Simulation summary

| Formula | Space group | Method | Shortest Sc–S distance [Å] | Shortest Ho–S distance [Å] |
|---|---|---|---|---|
| HoScS3 | Pnma | r²SCAN | 2.52 | 2.72 |